First-principles data

formula & system & theory & remark & result \\
\hline
V_O + H near the interface of amorphous SiO$_{2}$ on beta-Ga$_{2}$O$_{3}$($\bar{2}$01) & 1.0 Å into the β-Ga2O3 from interface 1 & TASK & one site in one model; a metastable level in HSE06; the same calculation in HSE06 missed its lab check & transition level above valence band of β-Ga2O3 (0/-1) 3.74 eV \\
an O vacancy with 2 N in place of 2 O beside it near the interface of amorphous Al2O3 on β-Ga2O3(-201) & 1.1 Å into the β-Ga2O3 from interface 1 & r2SCAN & one site in one model; a metastable level in HSE06; involves a charge at which two N have bonded as N2 or its anion; the defect moves or rebonds away from this site; includes a wider rearrangement of the stack; a broken-symmetry spin state; the same calculation in HSE06 missed its lab check & transition level above valence band of β-Ga2O3 (+3/+2) 0.41 eV \\